First-principles data

When a substitutional Cl impurity in diamond (carbon) (q = +1, without phonon-carrier scattering) is calculated with PBEsol (partly with r2SCAN force constants) + T-matrix and Boltzmann transport (remark: the same calculation in r2SCAN missed its lab check on dopants that give free carriers; from a small supercell, whose images affect the defect strongly; the force constants are rough), the lattice thermal conductivity at 300 K (1e17 defects/cm³) is 2290 W/(m K), the lattice thermal conductivity at 300 K (1e18 defects/cm³) is 2070 W/(m K), the lattice thermal conductivity at 300 K (1e19 defects/cm³) is 1290 W/(m K) and the lattice thermal conductivity at 300 K (1e20 defects/cm³) is 462 W/(m K).

We ran PBEsol (partly with r2SCAN force constants) + T-matrix and Boltzmann transport on Ni incorporated on the Ge sublattice in zinc-blende Ge₀.₅Si₀.₅ in No. 216 (ordered approximant, zero net defect charge) (remark: the same calculation in r2SCAN missed its lab check; rough, as its electronic state depends on the k-points; the real, disordered material conducts heat much less well; the force constants are rough) and found that its lattice thermal conductivity at 300 K (1e17 defects/cm³) is 106 W/(m K), its lattice thermal conductivity at 300 K (1e18 defects/cm³) is 92.6 W/(m K), its lattice thermal conductivity at 300 K (1e19 defects/cm³) is 61.7 W/(m K) and its lattice thermal conductivity at 300 K (1e20 defects/cm³) is 25.5 W/(m K).

When W incorporated on the C sublattice in 3C-silicon carbide (net charge +4, off-centre W in the optimised geometry, akin to an interstitial with an adjacent vacancy, scattering by mobile carriers omitted) is calculated with HSE06 (partly with r2SCAN force constants) + T-matrix and Boltzmann transport (remark: the same calculation in r2SCAN missed its lab check on dopants that give free carriers; the defect's scattering is probably a little low; may not be converged in the phonon mesh; rough, as it's largely extrapolated to long waves), the lattice thermal conductivity at 300 K (1e21 defects/cm³) is 28.3 W/(m K).

We ran r2SCAN + T-matrix and Boltzmann transport on a Cu interstitial in c-silicon (q = +1, without phonon-carrier scattering) (remark: this method missed its lab check on dopants that give free carriers; rough, as an atom is too loosely held to be harmonic) and found that its lattice thermal conductivity at 300 K (1e17 defects/cm³) is 163 W/(m K), its lattice thermal conductivity at 300 K (1e18 defects/cm³) is 157 W/(m K), its lattice thermal conductivity at 300 K (1e19 defects/cm³) is 138 W/(m K), its lattice thermal conductivity at 300 K (1e20 defects/cm³) is 81.9 W/(m K) and its lattice thermal conductivity at 300 K (1e21 defects/cm³) is 29.1 W/(m K).